DFT results

[r2SCAN] Au2Bi2Ga (space group C2/m, no. 12): mean Bader basin volume (Au) = 23.7 Å³, mean Bader basin volume (Ga) = 15.3 Å³, mean Bader basin volume (Bi) = 27.9 Å³
[r2SCAN] Ca2O8Sn2Ti (space group C2/m, no. 12): mean Bader basin volume (Ca) = 12.6 Å³, mean Bader basin volume (Ti) = 6.8 Å³, mean Bader basin volume (Sn) = 10.2 Å³, mean Bader basin volume (O) = 15.1 Å³
[r2SCAN] CoPdSnTi (space group F-43m, no. 216): mean Bader basin volume (Ti) = 10.4 Å³, mean Bader basin volume (Co) = 14.8 Å³, mean Bader basin volume (Pd) = 18.7 Å³, mean Bader basin volume (Sn) = 18.1 Å³
[r2SCAN] A15 Ti3Ir (space group Pm-3n): mean Bader basin volume (Ti) = 11.5 Å³, mean Bader basin volume (Ir) = 28.0 Å³
[r2SCAN] TiRh6Al (space group P4/mmm): mean Bader basin volume (Ti) = 8.8 Å³, mean Bader basin volume (Rh) = 16.0 Å³, mean Bader basin volume (Al) = 5.5 Å³
[r2SCAN] arsenopyrite-type AsOsS: mean Bader basin volume (Os) = 15.9 Å³, mean Bader basin volume (As) = 16.9 Å³, mean Bader basin volume (S) = 16.4 Å³
[r2SCAN] Ba3Cl2O5Tb2 (space group I4/mmm, no. 139): mean Bader basin volume (Ba) = 25.4 Å³, mean Bader basin volume (Tb) = 13.9 Å³, mean Bader basin volume (O) = 16.0 Å³, mean Bader basin volume (Cl) = 31.4 Å³
[r2SCAN] Al2CaGa2Sr (space group P-3m1, no. 164): mean Bader basin volume (Sr) = 21.1 Å³, mean Bader basin volume (Ca) = 15.2 Å³, mean Bader basin volume (Ga) = 37.7 Å³, mean Bader basin volume (Al) = 19.4 Å³
[r2SCAN] Na3Sc3Se8Zr (space group R-3m, no. 166): mean Bader basin volume (Na) = 9.5 Å³, mean Bader basin volume (Sc) = 10.7 Å³, mean Bader basin volume (Zr) = 13.4 Å³, mean Bader basin volume (Se) = 36.2 Å³
[r2SCAN] Co3Ge4Sc2 (space group Cmce, no. 64): mean Bader basin volume (Sc) = 10.8 Å³, mean Bader basin volume (Co) = 13.3 Å³, mean Bader basin volume (Ge) = 17.2 Å³
[r2SCAN] K2Ga2Sb2O7 (space group P-3m1): mean Bader basin volume (K) = 20.2 Å³, mean Bader basin volume (Ga) = 9.1 Å³, mean Bader basin volume (Sb) = 27.2 Å³, mean Bader basin volume (O) = 17.5 Å³
[r2SCAN+rVV10] AcCuSb2 (space group P4/nmm, no. 129): mean Bader basin volume (Ac) = 26.0 Å³, mean Bader basin volume (Cu) = 15.4 Å³, mean Bader basin volume (Sb) = 32.5 Å³
[r2SCAN] Mg4Ir2In5 (space group P2/m): mean Bader basin volume (Mg) = 6.3 Å³, mean Bader basin volume (Ir) = 29.6 Å³, mean Bader basin volume (In) = 28.8 Å³
[r2SCAN+rVV10] As2K6Pt (space group R-3m, no. 166): mean Bader basin volume (K) = 23.8 Å³, mean Bader basin volume (Pt) = 37.9 Å³, mean Bader basin volume (As) = 48.7 Å³
[r2SCAN] Ca2GaPd2 (space group Immm, no. 71): mean Bader basin volume (Ca) = 14.6 Å³, mean Bader basin volume (Pd) = 27.7 Å³, mean Bader basin volume (Ga) = 22.9 Å³
[r2SCAN] SrPd3Al2 (space group Cmcm): mean Bader basin volume (Sr) = 20.2 Å³, mean Bader basin volume (Pd) = 26.8 Å³, mean Bader basin volume (Al) = 8.3 Å³
[r2SCAN] CaLa2GeN (space group P4/mmm): mean Bader basin volume (Ca) = 14.6 Å³, mean Bader basin volume (La) = 24.2 Å³, mean Bader basin volume (Ge) = 42.8 Å³, mean Bader basin volume (N) = 15.7 Å³
[r2SCAN+rVV10] ErHoK2Te4 (space group P2/m, no. 10): mean Bader basin volume (K) = 22.1 Å³, mean Bader basin volume (Ho) = 17.4 Å³, mean Bader basin volume (Er) = 17.1 Å³, mean Bader basin volume (Te) = 49.0 Å³
[r2SCAN+rVV10] BaCuPrTe3 (space group Cmcm, no. 63): mean Bader basin volume (Ba) = 28.5 Å³, mean Bader basin volume (Pr) = 21.4 Å³, mean Bader basin volume (Cu) = 16.9 Å³, mean Bader basin volume (Te) = 42.8 Å³
[r2SCAN] CuMgF6 (space group R-3): mean Bader basin volume (Cu) = 6.3 Å³, mean Bader basin volume (Mg) = 4.6 Å³, mean Bader basin volume (F) = 13.2 Å³
[r2SCAN] YAu2In3 (space group Pmc21): mean Bader basin volume (Y) = 16.4 Å³, mean Bader basin volume (Au) = 27.2 Å³, mean Bader basin volume (In) = 21.6 Å³
[r2SCAN+U] AgNiCrF6 (space group P-31c): mean Bader basin volume (Ag) = 20.2 Å³, mean Bader basin volume (Ni) = 9.0 Å³, mean Bader basin volume (Cr) = 7.6 Å³, mean Bader basin volume (F) = 14.1 Å³
[r2SCAN] Cu2HfPd5 (space group I4/mmm, no. 139): mean Bader basin volume (Hf) = 12.3 Å³, mean Bader basin volume (Pd) = 16.3 Å³, mean Bader basin volume (Cu) = 11.2 Å³
[r2SCAN] Ni6RuGa (space group Fmmm): mean Bader basin volume (Ni) = 10.8 Å³, mean Bader basin volume (Ru) = 14.6 Å³, mean Bader basin volume (Ga) = 11.0 Å³